Simulation summary

According to GFN1-xTB (tight binding), ordered Sn₀.₅Ge₀.₅ in I2₁2₁2₁ has a mean atomic volume of 28 Å³/atom.